{"formula": "TiAl3C3", "sg": "P63/mmc, no. 194", "xc": "DFT (PBEsol)", "density of states within about 0.4 eV of the Fermi energy [states/eV per atom]": 0.226}
{"formula": "GeCO4", "sg": "P4/nbm", "case": "on the lattice of SnCO4", "xc": "DFT (PBEsol)", "remark": "doubtful", "density of states within about 0.4 eV of the Fermi energy [states/eV per atom]": 0.542}
{"formula": "LuFe6Ge3Si3", "sg": "P-6m2, no. 187", "case": "spins ferromagnetic", "xc": "AM05", "density of states within about 0.4 eV of the Fermi energy [states/eV per atom]": 0.831, "spin polarisation of the electronic states near the Fermi level [%]": -44.25, "largest local magnetic moment (spin contribution) [μB]": 1.182}
{"formula": "Co3Ni3Sn4S4", "sg": "Cm", "case": "+1.6% biaxial strain in the (001) plane, other dimensions held", "xc": "DFT-LDA", "density of states within about 0.4 eV of the Fermi energy [states/eV per atom]": 0.667}